With ωB97M-V/SMD//B3LYP-D4, we obtain for acid hydrolysis of the Si–N bond in the SiCN cluster model Si(CH₃)₃-NHSiH₃ by aqueous H₃O⁺ (3 further explicit waters, etchant at 1 mol/L, associative path) (remark: this method missed its lab check) a Gibbs energy of the reactant complex relative to the separated reactants (25 °C) of 5.8 kJ/mol, a Gibbs energy of the first transition state relative to the separated reactants (Si-O forms, 25 °C) of 32.5 kJ/mol, a Gibbs energy of the intermediate relative to the separated reactants (adduct, 25 °C) of 28.1 kJ/mol and a Gibbs energy of the product complex relative to the separated reactants (25 °C) of -29.0 kJ/mol.
With LC-ωPBE-D3(BJ)/SMD//B3LYP-D4, we obtain for the aqueous cleavage of the Ge-O bond of Ge(OH)3-OGeH3 (a cluster model of GeO2) by water (3 further explicit waters, in pure water, associative path) (remark: this method missed its lab check) a Gibbs energy of the reactant complex relative to the separated reactants (25 °C) of 17.8 kJ/mol, a Gibbs energy of the first intermediate relative to the separated reactants (adduct, 25 °C) of 38.3 kJ/mol, a Gibbs energy of the second intermediate relative to the separated reactants (adduct, 25 °C) of 67.6 kJ/mol, a Gibbs energy of the third intermediate relative to the separated reactants (adduct, 25 °C) of 40.3 kJ/mol, a Gibbs energy of the fourth transition state relative to the separated reactants (Ge-O breaks, 25 °C) of 42.6 kJ/mol and a Gibbs energy of the product complex relative to the separated reactants (25 °C) of 21.6 kJ/mol.
With PBE0-D3(BJ)/SMD//B3LYP-D4, we obtain for the reaction of aqueous HF plus H₃O⁺ that breaks the Hf–N bond in a Hf(OH)₃-NHHf(OH)₃ cluster representing the oxidized surface of hafnium nitride (3 further explicit waters, etchant at 1 mol/L, its parts already together, a path on which the metal first binds the new group) (remark: this method missed its lab check; includes the metal's uptake of water; the metal may hold too few waters; forms with a further bridge, which can be much lower, were left out) a Gibbs energy of the reactant complex relative to the separated reactants (25 °C) of -170.5 kJ/mol, a Gibbs energy of the first transition state relative to the separated reactants (Hf-F forms, 25 °C) of -137.1 kJ/mol, a Gibbs energy of the intermediate relative to the separated reactants (with the bond whole and a new group other than water on the metal, 25 °C) of -220.3 kJ/mol and a Gibbs energy of the product complex relative to the separated reactants (25 °C) of -280.1 kJ/mol.
Calculations on HF₂⁻-induced Si–O bond breaking in the oxidized-SiGe model compound SiF₃-OGe(OH)₃ in water (3 further explicit waters, etchant at 1 mol/L, associative path) with LC-ωPBE-D3(BJ)/SMD//B3LYP-D4 (remark: this method missed its lab check) yield a Gibbs energy of the reactant complex relative to the separated reactants (25 °C) of 9.8 kJ/mol, a Gibbs energy of the first intermediate relative to the separated reactants (adduct, 25 °C) of -29.2 kJ/mol, a Gibbs energy of the second transition state relative to the separated reactants (Si-F forms and 4 H transfers, 25 °C) of -0.9 kJ/mol, a Gibbs energy of the second intermediate relative to the separated reactants (adduct, 25 °C) of -42.9 kJ/mol, a Gibbs energy of the third transition state relative to the separated reactants (Si-O breaks, 25 °C) of -17.6 kJ/mol and a Gibbs energy of the product complex relative to the separated reactants (25 °C) of -43.7 kJ/mol.
Calculations on the oxidative attack of aqueous HO₂⁻ on the Ge–Si bond of the Ge(SiH₃)(OH)₂–SiH₃ cluster model of SiGe (4 further explicit waters, etchant at 1 mol/L, multistep oxidation) with r2SCAN-D4/SMD//B3LYP-D4 (remark: this method missed its lab check) yield a Gibbs energy of the reactant complex relative to the separated reactants (25 °C) of -1.5 kJ/mol, a Gibbs energy of the first transition state relative to the separated reactants (Si-O forms, 25 °C) of 18.9 kJ/mol, a Gibbs energy of the intermediate relative to the separated reactants (with the bond whole, 25 °C) of 5.7 kJ/mol, a Gibbs energy of the second transition state relative to the separated reactants (Ge-O forms, Ge-Si breaks, O-O breaks and H transfer, 25 °C) of -6.4 kJ/mol and a Gibbs energy of the product complex relative to the separated reactants (25 °C) of -458.8 kJ/mol.
Calculations on the aqueous-phase reaction of H2O with SiH₂(OH)-SiH₂OH (Si cluster model) that breaks the Si-Si bond (3 further explicit waters, in pure water, associative path) with ωB97M-V/C-PCM//B3LYP-D4 (remark: this method missed its lab check) yield a Gibbs energy of the reactant complex relative to the separated reactants (25 °C) of 7.2 kJ/mol, a Gibbs energy of the first intermediate relative to the separated reactants (adduct, 25 °C) of 95.4 kJ/mol, a Gibbs energy of the second transition state relative to the separated reactants (Si-Si breaks, 25 °C) of 109.4 kJ/mol, a Gibbs energy of the second intermediate relative to the separated reactants (with the bond broken and a new group on the center, 25 °C) of 71.6 kJ/mol, a Gibbs energy of the third transition state relative to the separated reactants (3 H transfers, 25 °C) of 75.5 kJ/mol and a Gibbs energy of the product complex relative to the separated reactants (25 °C) of -109.6 kJ/mol.
With r2SCAN-D4/SMD//B3LYP-D4, we obtain for the cleavage of the Ta–O bond by HBr in water for the TaO(OH)₂-OTaO(OH)₂ cluster model of Ta₂O₅ (3 further explicit waters, etchant at 1 mol/L, its parts already together, a path on which the metal first binds the new group) (remark: this method missed its lab check; includes the metal's uptake of water; the metal may hold too few waters; forms with a further bridge, which can be much lower, were left out) a Gibbs energy of the reactant complex relative to the separated reactants (25 °C) of -82.5 kJ/mol, a Gibbs energy of the first transition state relative to the separated reactants (Ta-Br forms, 25 °C) of -36.0 kJ/mol, a Gibbs energy of the intermediate relative to the separated reactants (with the bond whole and a new group other than water on the metal, 25 °C) of -64.6 kJ/mol, a Gibbs energy of the second transition state relative to the separated reactants (Ta-O breaks, 25 °C) of -30.4 kJ/mol and a Gibbs energy of the product complex relative to the separated reactants (25 °C) of -46.8 kJ/mol.
Calculations on the aqueous cleavage of the Si-O bond of Si(CH3)3-OSi(OH)3 (a cluster model of a silylated oxide or low-k film) by OH⁻ with N(CH3)4⁺ (3 further explicit waters, etchant at 1 mol/L, its parts already together, associative path) with r2SCAN-D4/SMD//B3LYP-D4 (remark: this method missed its lab check) yield a Gibbs energy of the reactant complex relative to the separated reactants (25 °C) of -21.5 kJ/mol, a Gibbs energy of the first transition state relative to the separated reactants (Si-O forms, 25 °C) of 68.2 kJ/mol, a Gibbs energy of the intermediate relative to the separated reactants (adduct, 25 °C) of 57.3 kJ/mol, a Gibbs energy of the second transition state relative to the separated reactants (Si-O breaks, 25 °C) of 59.2 kJ/mol and a Gibbs energy of the product complex relative to the separated reactants (25 °C) of -11.4 kJ/mol.
Calculations on the aqueous cleavage of the Si-C bond of Si(OH)3-CH2Cl (a cluster model of a low-k film, as made or after a plasma) by OH⁻ (3 further explicit waters, etchant at 1 mol/L, associative path) with LC-ωPBE-D3(BJ)/SMD//B3LYP-D4 (remark: this method missed its lab check) yield a Gibbs energy of the reactant complex relative to the separated reactants (25 °C) of -7.2 kJ/mol, a Gibbs energy of the first transition state relative to the separated reactants (Si-O forms and H transfer, 25 °C) of 52.2 kJ/mol, a Gibbs energy of the intermediate relative to the separated reactants (adduct, 25 °C) of 21.4 kJ/mol, a Gibbs energy of the second transition state relative to the separated reactants (Si-C breaks and H transfer, 25 °C) of 100.7 kJ/mol and a Gibbs energy of the product complex relative to the separated reactants (25 °C) of -101.9 kJ/mol.
With r2SCAN-D4/SMD//B3LYP-D4, we obtain for the aqueous cleavage of the Ge-Si bond of GeH(GeH3)2-SiH3 (a cluster model of SiGe) by water (3 further explicit waters, in pure water, direct path with no adduct) (remark: this method missed its lab check) a Gibbs energy of the reactant complex relative to the separated reactants (25 °C) of 20.2 kJ/mol, a Gibbs energy of the first transition state relative to the separated reactants (Ge-O forms and Ge-Si breaks, 25 °C) of 205.3 kJ/mol, a Gibbs energy of the intermediate relative to the separated reactants (with the bond broken and a new group on the center, 25 °C) of 180.7 kJ/mol and a Gibbs energy of the product complex relative to the separated reactants (25 °C) of 34.3 kJ/mol.
With ωB97M-V/SMD//B3LYP-D4, we obtain for F⁻-induced Si–C bond rupture in Si(OH)₃-CH₂SiH₃ (a molecular model of SiC or SiCO) in aqueous media (3 further explicit waters, etchant at 1 mol/L, associative path) (remark: this method missed its lab check) a Gibbs energy of the reactant complex relative to the separated reactants (25 °C) of 14.3 kJ/mol, a Gibbs energy of the intermediate relative to the separated reactants (adduct, 25 °C) of 43.0 kJ/mol, a Gibbs energy of the second transition state relative to the separated reactants (Si-C breaks and H transfer, 25 °C) of 136.3 kJ/mol and a Gibbs energy of the product complex relative to the separated reactants (25 °C) of -52.5 kJ/mol.
Calculations on the aqueous cleavage of the Si-H bond of Si(SiH3)3-H (a cluster model of silicon) by OH⁻ (3 further explicit waters, etchant at 1 mol/L, associative path) with ωB97M-V/SMD//B3LYP-D4 (remark: this method missed its lab check) yield a Gibbs energy of the reactant complex relative to the separated reactants (25 °C) of 35.0 kJ/mol, a Gibbs energy of the first transition state relative to the separated reactants (Si-O forms, 25 °C) of 50.4 kJ/mol, a Gibbs energy of the intermediate relative to the separated reactants (adduct, 25 °C) of 35.2 kJ/mol, a Gibbs energy of the second transition state relative to the separated reactants (Si-H breaks and H transfer, 25 °C) of 76.6 kJ/mol and a Gibbs energy of the product complex relative to the separated reactants (25 °C) of -50.7 kJ/mol.
Calculations on aqueous Ge-Si scission with H₂F₃⁻ as the etching species (GeH₂(SiH₃)-SiH₃ cluster for SiGe) (3 further explicit waters, etchant at 1 mol/L, direct path with no adduct) with PBE0-D3(BJ)/SMD//B3LYP-D4 (remark: this method missed its lab check) yield a Gibbs energy of the reactant complex relative to the separated reactants (25 °C) of 32.2 kJ/mol, a Gibbs energy of the transition state relative to the separated reactants (Ge-F forms, Ge-Si breaks and 2 H transfers, 25 °C) of 172.2 kJ/mol and a Gibbs energy of the product complex relative to the separated reactants (25 °C) of 44.5 kJ/mol.
With DLPNO-CCSD(T)/CBS//B3LYP-D4 plus ωB97M-V/SMD solvation, we obtain for the aqueous cleavage of the Si-O bond of SiF3-OB(OH)2 (a cluster model of borosilicate glass) by OH⁻ (3 further explicit waters, etchant at 1 mol/L, associative path) (remark: this method missed its lab check) a Gibbs energy of the reactant complex relative to the separated reactants (25 °C) of -20.7 kJ/mol, a Gibbs energy of the first transition state relative to the separated reactants (Si-O forms and H transfer, 25 °C) of -1.8 kJ/mol, a Gibbs energy of the first intermediate relative to the separated reactants (adduct, 25 °C) of -83.0 kJ/mol, a Gibbs energy of the second transition state relative to the separated reactants (Si-O forms, 25 °C) of -45.2 kJ/mol, a Gibbs energy of the second intermediate relative to the separated reactants (adduct, 25 °C) of -53.2 kJ/mol and a Gibbs energy of the third transition state relative to the separated reactants (Si-O breaks and 3 H transfers, 25 °C) of -4.7 kJ/mol.
Calculations on aqueous-phase Ga–N bond scission in the GaN cluster model Ga(OH)₂(H₂O)-NHGa(OH)₂(H₂O) by CH3COOH (3 further explicit waters, etchant at 1 mol/L, a path on which the metal first binds the new group) with LC-ωPBE-D3(BJ)/SMD//B3LYP-D4 (remark: this method missed its lab check; includes the metal's uptake of water; the metal may hold too few waters; forms with a further bridge, which can be much lower, were left out) yield a Gibbs energy of the reactant complex relative to the separated reactants (25 °C) of -6.7 kJ/mol, a Gibbs energy of the first transition state relative to the separated reactants (Ga-O forms and H transfer, 25 °C) of 9.6 kJ/mol, a Gibbs energy of the intermediate relative to the separated reactants (with the bond whole and a new group other than water on the metal, 25 °C) of -8.0 kJ/mol, a Gibbs energy of the second transition state relative to the separated reactants (Ga-N breaks, 25 °C) of 40.8 kJ/mol and a Gibbs energy of the product complex relative to the separated reactants (25 °C) of -30.1 kJ/mol.
Calculations on the aqueous oxidation of the Si-H bond of Si(SiH3)3-H (a cluster model of silicon) by peracetic acid with HF (3 further explicit waters, etchant at 1 mol/L, its parts already together, one-step oxidation) with PBE0-D3(BJ)/SMD//B3LYP-D4 (remark: this method missed its lab check) yield a Gibbs energy of the reactant complex relative to the separated reactants (25 °C) of 20.5 kJ/mol, a Gibbs energy of the transition state relative to the separated reactants (Si-O forms, H-O forms, Si-H breaks, O-O breaks and 4 H transfers, 25 °C) of 107.1 kJ/mol and a Gibbs energy of the product complex relative to the separated reactants (25 °C) of -376.7 kJ/mol.
Calculations on the cleavage of the Al–O bond of the aluminum silicate cluster model Al(OH)₂(H₂O)-OSi(OH)₃ by OH⁻ in water (3 further explicit waters, etchant at 1 mol/L) with ωB97M-V/C-PCM//B3LYP-D4 (remark: this method missed its lab check; includes the metal's uptake of water; the metal may hold too few waters; forms with a further bridge, which can be much lower, were left out) yield a Gibbs energy of the reactant complex relative to the separated reactants (25 °C) of -90.1 kJ/mol and a Gibbs energy of the product complex relative to the separated reactants (25 °C) of -70.9 kJ/mol.
With ωB97M-V/C-PCM//B3LYP-D4, we obtain for the aqueous cleavage of the Si-C bond of Si(OH)3-CH2Cl (a cluster model of a low-k film, as made or after a plasma) by HF2⁻ (3 further explicit waters, etchant at 1 mol/L, associative path) (remark: this method missed its lab check) a Gibbs energy of the reactant complex relative to the separated reactants (25 °C) of 5.0 kJ/mol, a Gibbs energy of the first transition state relative to the separated reactants (Si-F forms and H transfer, 25 °C) of 53.2 kJ/mol, a Gibbs energy of the intermediate relative to the separated reactants (adduct, 25 °C) of 32.4 kJ/mol, a Gibbs energy of the second transition state relative to the separated reactants (Si-C breaks and 3 H transfers, 25 °C) of 123.3 kJ/mol and a Gibbs energy of the product complex relative to the separated reactants (25 °C) of -92.8 kJ/mol.
With ωB97M-V/SMD//B3LYP-D4, we obtain for the aqueous cleavage of the Si-O bond of Si(OH)3-OSi(OH)F2 (a cluster model of SiO2) by HF (3 further explicit waters, etchant at 1 mol/L, associative path) (remark: this method missed its lab check) a Gibbs energy of the reactant complex relative to the separated reactants (25 °C) of 9.5 kJ/mol, a Gibbs energy of the first transition state relative to the separated reactants (Si-F forms and 2 H transfers, 25 °C) of 37.0 kJ/mol, a Gibbs energy of the intermediate relative to the separated reactants (adduct, 25 °C) of 24.4 kJ/mol, a Gibbs energy of the second transition state relative to the separated reactants (Si-O breaks and H transfer, 25 °C) of 32.7 kJ/mol and a Gibbs energy of the product complex relative to the separated reactants (25 °C) of 0.8 kJ/mol.
With ωB97M-V/SMD//B3LYP-D4, we obtain for the aqueous cleavage of the Ge-H bond of Ge(GeH3)2F-H (a cluster model of germanium) by OH⁻ (3 further explicit waters, etchant at 1 mol/L, associative path) (remark: this method missed its lab check) a Gibbs energy of the reactant complex relative to the separated reactants (25 °C) of 32.9 kJ/mol, a Gibbs energy of the first transition state relative to the separated reactants (Ge-O forms and 2 H transfers, 25 °C) of 37.1 kJ/mol, a Gibbs energy of the first intermediate relative to the separated reactants (adduct, 25 °C) of -4.7 kJ/mol, a Gibbs energy of the second intermediate relative to the separated reactants (with the bond broken and a new group on the center, 25 °C) of 87.1 kJ/mol, a Gibbs energy of the third transition state relative to the separated reactants (H transfer, 25 °C) of 89.6 kJ/mol and a Gibbs energy of the product complex relative to the separated reactants (25 °C) of -27.9 kJ/mol.
With DLPNO-CCSD(T)/CBS//B3LYP-D4 plus ωB97M-V/SMD solvation, we obtain for the aqueous cleavage of the B-O bond of [B(OH)2F-OSiH3]⁻ (a cluster model of borosilicate glass) by water (3 further explicit waters, in pure water, dissociative path) (remark: this method missed its lab check) a Gibbs energy of the reactant complex relative to the separated reactants (25 °C) of 11.4 kJ/mol, a Gibbs energy of the first transition state relative to the separated reactants (B-O breaks, 25 °C) of 67.9 kJ/mol, a Gibbs energy of the intermediate relative to the separated reactants (with the bond broken and nothing in its place, 25 °C) of 41.2 kJ/mol, a Gibbs energy of the second transition state relative to the separated reactants (B-O forms, 25 °C) of 65.3 kJ/mol and a Gibbs energy of the product complex relative to the separated reactants (25 °C) of 19.4 kJ/mol.
Calculations on the cleavage of the Ge–O bond by H₂SO₄ in water for the Ge(OH)₃-OGe(OH)₃ cluster model of GeO₂ (3 further explicit waters, etchant at 1 mol/L, its parts already together, associative path) with PBE0-D3(BJ)/SMD//B3LYP-D4 (remark: this method missed its lab check) yield a Gibbs energy of the reactant complex relative to the separated reactants (25 °C) of 1.2 kJ/mol, a Gibbs energy of the first transition state relative to the separated reactants (Ge-O forms and H transfer, 25 °C) of 20.4 kJ/mol, a Gibbs energy of the first intermediate relative to the separated reactants (adduct, 25 °C) of 4.9 kJ/mol, a Gibbs energy of the second intermediate relative to the separated reactants (adduct, 25 °C) of 34.4 kJ/mol, a Gibbs energy of the third intermediate relative to the separated reactants (adduct, 25 °C) of 33.6 kJ/mol and a Gibbs energy of the product complex relative to the separated reactants (25 °C) of 14.4 kJ/mol.
With ωB97M-V/SMD//B3LYP-D4, we obtain for the aqueous cleavage of the Al-O bond of Al(OH)2(H2O)-OAl(OH)2(H2O) (a cluster model of Al2O3) by HBr (3 further explicit waters, etchant at 1 mol/L, its parts already together, direct path with no adduct) (remark: this method missed its lab check; includes the metal's uptake of water; the metal may hold too few waters; forms with a further bridge, which can be much lower, were left out) a Gibbs energy of the reactant complex relative to the separated reactants (25 °C) of -36.0 kJ/mol, a Gibbs energy of the transition state relative to the separated reactants (Al-Br forms and Al-O breaks, 25 °C) of 13.6 kJ/mol and a Gibbs energy of the product complex relative to the separated reactants (25 °C) of 3.2 kJ/mol.
Calculations on the aqueous cleavage of the B-N bond of B(OH)2-NHB(NH2)2 (a cluster model of boron nitride) by HF2⁻ (3 further explicit waters, etchant at 1 mol/L, associative path) with ωB97M-V/SMD//B3LYP-D4 (remark: this method missed its lab check) yield a Gibbs energy of the reactant complex relative to the separated reactants (25 °C) of 28.0 kJ/mol, a Gibbs energy of the first transition state relative to the separated reactants (B-F forms, 25 °C) of 58.6 kJ/mol, a Gibbs energy of the first intermediate relative to the separated reactants (adduct, 25 °C) of 30.2 kJ/mol, a Gibbs energy of the second transition state relative to the separated reactants (2 H transfers, 25 °C) of 55.3 kJ/mol, a Gibbs energy of the second intermediate relative to the separated reactants (adduct, 25 °C) of 4.5 kJ/mol and a Gibbs energy of the third transition state relative to the separated reactants (B-N breaks, 25 °C) of 24.1 kJ/mol.